Computed values

The reaction O-H* + HfCl4 → O-HfCl3* + HCl at a full inhibitor layer of bis(dimethylamino)dimethylsilane (bound by SiMe2(NMe2)2 + H* → SiC4H12N* + C2H7N; 1.8 per nm²), less one molecule per cell, on a-Al2O3 slab with 7.2 surface OH per nm² (A = 1.11 nm² per cell) was studied in ωB97M-V//r²SCAN+rVV10 (remark: not checked against measurements; one patch of a glass that a learned potential made; the slab has a lower form), where its ETS relative to the separated reactants equals -1.93 eV, its Ea from the adsorbed state equals 0.98 eV, its ΔETS = ETS(with inhibitor) − ETS(without inhibitor), best site on each surface equals -0.01 eV, its energy of the adsorbed products relative to the separated reactants equals -1.99 eV and its E(separated products) − E(separated reactants) equals -1.74 eV.
The reaction [C5H7O2]* + Hf(OtBu)4 → OtBu* + [C5H7O2]Hf(OtBu)3 (Hf(OtBu)4 = tetrakis(tert-butoxo)hafnium) at a full inhibitor layer of acetylacetone (enol) (bound by Hacac + NH2* → C5H7O2* + NH3; 3.4 per nm²) on a-Si3N4 surface bearing 4.3 NH2 groups and 4.3 NH groups per nm² (A = 1.16 nm² per cell) was studied in HSE06-D3(BJ)//r²SCAN+rVV10 (remark: not checked against measurements; from a constrained structure, not a true saddle; its edge-sharing tetrahedra may be unusually reactive; one patch of a glass that a learned potential made; the slab has a lower form), where its ETS relative to the separated reactants equals 6.54 eV.
Within r²SCAN+rVV10, the reaction [C6H13S]* + Hf(NMe2)4 → NMe2* + [C6H13S]Hf(NMe2)3 (Hf(NMe2)4 = tetrakis(dimethylamido)hafnium) at a full inhibitor layer of hexanethiol (bound by HexSH → C6H13S* + ½ H2; 6.1 per nm²) on pristine Cu(111) (A = 1.48 nm² per cell) (remark: not checked against measurements; a surface atom is drawn up, over an unknown barrier; an inhibitor lifts off the surface, over an unknown barrier; from a constrained structure, not a true saddle) is found to have an ETS relative to the separated reactants of 3.44 eV and an Ea from the adsorbed state of 3.92 eV.
The reaction Hf(MeCp)2Me(OMe) → Hf(MeCp)2(OMe)* + Me* (Hf(MeCp)2Me(OMe) = methoxo(methyl)bis(methylcyclopentadienyl)hafnium) at a full inhibitor layer of butylphosphonic acid (bound by BuPO3H2 → PC4H10O3* + ½ H2; 5.7 per nm²) on pristine Ru(0001) (A = 1.57 nm² per cell) was studied in r²SCAN+rVV10 (remark: not checked against measurements; a surface atom is drawn up, over an unknown barrier; the reference layer relaxed to a lower form; the top may be a constrained point on the way into the layer), where its ETS relative to the separated reactants equals 6.94 eV and its ΔETS = ETS(with inhibitor) − ETS(without inhibitor), best site on each surface equals 8.65 eV.